Task: estimate the r²SCAN result for Ag2I3 (R-3c) (at 1.5 GPa).
Answer: density of electronic states g(E) within roughly 0.2 eV on either side of the Fermi level 1.010 states/eV per atom